When zirconium tetrabromide (P2/c) is calculated with r²SCAN+D3(BJ), the mean first-shell distance ⟨R⟩ for the Br site is 2.653 angstrom.